DD-PBE0 predicts that TePCl (P3m1, no. 156) (at the lattice parameters of TeAsCl) has a computed lowest direct bandgap of 1.299 eV.
DFT (PBEsol) predicts that Ba$_{2}$CdO$_{3}$ (I4/mmm, no. 139) has a C13 of 41.42 GPa, a C33 of 99.09 GPa, a C44 of 24.81 GPa, a Poisson's ratio (Voigt–Reuss–Hill average) of 0.300, a longitudinal acoustic velocity (polycrystalline average) of 3.999 km/s and a shear sound speed (polycrystalline) of 2.138 km/s.